{"formula": "Pd5S", "sg": "P-1", "xc": "r2SCAN meta-GGA", "calculated band gap [eV]": 0.00}
{"formula": "YbH2O2Cl", "sg": "P21/m", "case": "(010) surface, 3.5 Å film", "xc": "HSE06 hybrid DFT", "remark": "doubtful", "calculated band gap [eV]": 0.28}
{"formula": "ordered Rb0.5Na0.5PbAs", "sg": "P3m1", "case": "(11-20)-oriented surface, 4.3 Å thick layer", "xc": "HSE06 hybrid DFT", "calculated band gap [eV]": 1.25}
{"formula": "NiAu2Zn3", "sg": "P4/mmm", "xc": "OFR2", "calculated band gap [eV]": 0.00}
{"formula": "SnPtO4", "sg": "Cmmm", "case": "(010) surface, 13.2 Å film", "xc": "r2SCAN meta-GGA", "calculated band gap [eV]": 0.00}
{"formula": "HfTiSi", "sg": "P-62m", "case": "(10-10)-oriented surface, 18.0 Å thick layer", "xc": "HISS", "calculated band gap [eV]": 0.00}
{"formula": "LaYPS", "sg": "R3m", "case": "(11-20)-oriented surface, 8.1 Å thick layer", "xc": "HSE06 hybrid DFT", "calculated band gap [eV]": 0.00}
{"formula": "CdZn3STe3", "sg": "Pmm2", "xc": "TPSSh", "calculated band gap [eV]": 1.74}
{"formula": "SbPS4", "sg": "C2221", "case": "(1 1 0)-oriented surface, 10.9 Å thick layer", "xc": "HSE06 hybrid DFT", "remark": "doubtful: the cells may differ in a second way, such as a distortion that only some of them made, so their differences needn't come from the stated change", "calculated band gap [eV]": 2.99}
{"formula": "LaRhP", "sg": "I41md", "xc": "HSE06 hybrid DFT", "calculated band gap [eV]": 0.00, "lab value": "band gap = 0 eV (a metal, no gap)"}
{"formula": "Pt3Au2", "case": "(0001) surface slab, ~12 Å slab cut parallel to the {111} planes of the cubic parent structure", "xc": "HSEsol", "calculated band gap [eV]": 0.00}
{"formula": "Ni3Cu4", "sg": "C2/m", "case": "(0 0 1)-oriented surface, 10.4 Å thick layer", "xc": "r2SCAN meta-GGA", "calculated band gap [eV]": 0.00}
{"formula": "ordered Cd0.8Zn0.2S0.2Se0.8", "sg": "Imm2", "xc": "HSEsol", "calculated band gap [eV]": 1.52}
{"formula": "Pb3S2Se", "sg": "Immm", "xc": "HSE06 hybrid DFT", "calculated band gap [eV]": 0.83}
{"formula": "Mn2Ge", "sg": "P63/mmc", "case": "(10-10)-oriented surface, 3.6 Å thick layer", "xc": "DFT (PBEsol)", "calculated band gap [eV]": 0.00}
{"formula": "NiAu4", "sg": "I4/m", "case": "(1 0 0)-oriented surface, 9.5 Å thick layer", "xc": "AM05", "calculated band gap [eV]": 0.00}
{"formula": "Mg2Si3O8", "sg": "C2/m", "xc": "HSE06 hybrid DFT", "calculated band gap [eV]": 7.39}
{"formula": "Sr4RhAg", "case": "(010) surface slab, slab thickness of about 14 Å, indexed in the ordered cell, Sr atoms nearest the surface replaced with Ca", "xc": "r2SCAN meta-GGA", "calculated band gap [eV]": 0.00}
{"formula": "Rb2AgNbS4", "sg": "Fddd", "case": "(1 0 0)-oriented surface, 7.3 Å thick layer", "xc": "r2SCAN meta-GGA", "calculated band gap [eV]": 0.00}
{"formula": "Sc2BiS", "sg": "R-3m", "case": "(11-20)-oriented surface, 5.7 Å thick layer", "xc": "HISS", "calculated band gap [eV]": 0.00}
{"formula": "Cu2HfS3", "sg": "P21/m", "case": "(1 0 0)-oriented surface, 6.0 Å thick layer", "xc": "r2SCAN+D3(BJ)-ATM", "calculated band gap [eV]": 0.91}
{"formula": "NiWO4", "sg": "P2/c", "case": "(110) surface, 10.6 Å film", "xc": "LDA+U", "remark": "not the ground state", "calculated band gap [eV]": 1.52, "lab value": "bulk NiWO4 (wolframite, P2/c): band gap = 2.97 eV"}
{"formula": "V2Mo", "sg": "I4/mmm", "case": "(1 1 0)-oriented surface, 8.5 Å thick layer", "xc": "r2SCAN+SOC", "calculated band gap [eV]": 0.00}
{"formula": "BaLu2NiO5", "sg": "Immm", "xc": "r2SCAN meta-GGA", "calculated band gap [eV]": 1.45}